Computed values

ordered SnS0.5Se0.125Te0.375 (C2/m, monoclinic), -2% strain applied along the [001] axis; r²SCAN; cell volume per atom: 27.4 Å³ per atom